DFT results

Ga_Si at the Si core of the Lomer edge dislocation in silicon carbide (F-43m) (Burgers vector 1/2⟨110⟩, line along ⟨110⟩, glide plane (001), core structure: 5/7 ring, one defect per 12.3 Å of line) was studied in r2SCAN (remark: this method missed its lab check in Si; the crystal between the cell's cores is strongly sheared), where its binding energy to the dislocation (positive = attractive) at a Fermi level 0.34 eV above the VBM equals 0.75 eV and its binding energy to the dislocation (positive = attractive) at a Fermi level 1.66 eV above the VBM equals 0.74 eV.
Within r2SCAN, In-site Cu at a perfect 60° dislocation with In core in indium(III) phosphide (F-43m) (Burgers vector 1/2⟨110⟩, line along ⟨110⟩, glide plane (111), core structure: glide set, with a 5/7 ring and a single period, one defect per 16.7 Å of line) (remark: this method missed its lab check in Si) is found to have a segregation energy from the bulk (charge state -2) to the dislocation core (charge state 0), Fermi level at mid-gap, sign chosen so that positive means attraction of 1.14 eV, a binding energy to the dislocation in charge state 0 (positive = attractive) of 1.46 eV, a binding energy to the dislocation in charge state -1 (positive = attractive) of 0.94 eV and a binding energy to the dislocation in charge state -2 (positive = attractive) of 0.80 eV.